DFT results

Formula, System, Functional, Remark, Desorption energy of the etch product [eV]
"fluorinated bixbyite In2O3(111), F areal density 3.4 × 10¹⁴ cm⁻²", "reaction In(CH3)3* → In vacancy + In(CH3)3(g) at a top In atom (originally bonded to 3 O and 3 F), 1.78 nm² slab cell", r2SCAN+rVV10, not checked against measurements; a state may be metastable, 1.52
beta-ZrF4 (100), "reaction Zr(hfac)2* + 2 F* → Zr vacancy + ZrF2(hfac)2(g) at a top Zr atom (originally bonded to 6 F), 1.54 nm² slab cell", HSE06-D3(BJ)//r2SCAN+rVV10, not checked against measurements; crowded by its periodic images, 2.96
unmodified (-111) face of monoclinic-phase HfO2, "reaction Hf(hfac)4* + 4 H* (on O) → Hf vacancy holding 4 H + Hf(hfac)4(g) at a top Hf atom (originally bonded to 6 O), 1.31 nm² slab cell", rev-vdW-DF2//r2SCAN+rVV10, not checked against measurements; a state may be metastable; crowded by its periodic images, 2.32
"fluorinated (0001)-oriented alpha-phase Al2O3, fluorine areal density 15.3×10¹⁴ cm⁻²", "reaction Al(dmae)* + 2 F* → Al vacancy + AlF2(dmae)(g) (dmae = 2-dimethylaminoethoxide) at a top Al atom (originally bonded to 3 O and 3 F), 1.37 nm² slab cell", RPBE//r2SCAN+rVV10, not checked against measurements, 1.03